With r2SCAN+rVV10 on r2SCAN geometries, we obtain for one impact of a neutral 5 eV F atom on amorphous SiO2 bearing F, in a rearranged configuration (perpendicular impact, aimed 0.56 Å laterally from a F atom 1.4 Å beneath the top and 0.92 Å from a Si atom 2.3 Å beneath the top, 0 K slab, at the instant of greatest force on the projectile) (remark: not checked against measurements; one trajectory, not a mean; a learned potential made the glass) a P.E. w.r.t. the resting slab and a non-interacting projectile of 2.21 eV.

Calculations on one impact of a neutral 15 eV Ar atom on (111) face of copper, initially clean, with 9.1 Cl per nm² added (perpendicular incidence, aimed 0.1 Å off the highest Cu atom, path 1.83 Å from Cl (1.6 Å above the top) and 1.97 Å from Cl (1.6 Å above the top), substrate at 0 K, at maximum force on the projectile) with r2SCAN+rVV10 on r2SCAN geometries (remark: not checked against measurements; one trajectory, not a mean) yield a P.E. w.r.t. the resting slab and a non-interacting projectile of 6.99 eV.

Calculations on one impact of a neutral 25 eV He atom on bare Mo(110) (incident along the normal, aimed at a point 0.1 Å from the highest Mo atom, on a line that passes 0.10 Å from Mo at the top and 1.47 Å from Mo 2.1 Å below the top, slab at 0 K, at the moment of the greatest force on the projectile) with PBEsol on r2SCAN geometries (remark: not checked against measurements; one trajectory, not a mean) yield a P.E. w.r.t. the resting slab and a non-interacting projectile of 23.31 eV.

With PBEsol on r2SCAN geometries, we obtain for one impact of a neutral 25 eV Xe atom on initially clean buckled-dimer Si(100)-p(2×2) with 13.5 F atoms added per nm² (perpendicular incidence, aimed 0.1 Å off the highest Si atom, path 1.30 Å from F (0.8 Å above the top) and 1.50 Å from F (0.6 Å above the top), substrate at 0 K, at maximum force on the projectile) (remark: not checked against measurements; one trajectory, not a mean) a P.E. w.r.t. the resting slab and a non-interacting projectile of 8.23 eV.

Calculations on one impact of a neutral 50 eV Xe atom on bare monoclinic HfO2(-111) (incident along the normal, on a line that passes 0.80 Å from O 1.2 Å below the top and 1.59 Å from Hf 1.2 Å below the top, slab at 0 K, at the moment of the greatest force on the projectile) with r2SCAN+rVV10 on r2SCAN geometries (remark: not checked against measurements; one trajectory, not a mean) yield a P.E. w.r.t. the resting slab and a non-interacting projectile of 19.19 eV.

Calculations on one impact of a neutral 25 eV Ar atom on initially bare TiN(100), after 11.2 exchanges per nm² of N for 2 O (incident along the normal, on a line that passes 1.72 Å from O 0.4 Å above the top and 1.61 Å from O 0.2 Å above the top, slab at 0 K, at the moment of the greatest force on the projectile) with PBEsol on r2SCAN geometries (remark: not checked against measurements; one trajectory, not a mean) yield a P.E. w.r.t. the resting slab and a non-interacting projectile of 12.48 eV.

With r2SCAN+rVV10 on r2SCAN geometries, we obtain for one impact of a neutral 50 eV Ar atom on rearranged configuration of F- and NH-bearing amorphous Si3N4 (normally incident, offset 0.1 Å from the centre of the widest interatomic gap at the top, straight-line path 0.24 Å from the H 1.7 Å below the top and 0.37 Å from the N 2.5 Å below the top, T_s = 0 K, at maximum projectile force) (remark: not checked against measurements; one trajectory, not a mean; a learned potential made the glass) a P.E. w.r.t. the resting slab and a non-interacting projectile of 12.36 eV.

With RPBE on r2SCAN geometries, we obtain for one impact of a neutral 25 eV Ne atom on MoS2 monolayer (incident along the normal, aimed at a point 0.1 Å from the highest Mo atom, on a line that passes 1.77 Å from S at the top and 1.80 Å from S at the top, slab at 0 K, at the moment of the greatest force on the projectile) (remark: not checked against measurements; one trajectory, not a mean) a P.E. w.r.t. the resting slab and a non-interacting projectile of 19.49 eV.

With RPBE on r2SCAN geometries, we obtain for one impact of a neutral 5 eV Cl atom on single free-standing layer of hexagonal BN (incident along the normal, on a line that passes 0.71 Å from B at the top and 0.73 Å from N at the top, slab at 0 K, at the moment of the greatest force on the projectile) (remark: not checked against measurements; one trajectory, not a mean) a P.E. w.r.t. the resting slab and a non-interacting projectile of 3.07 eV.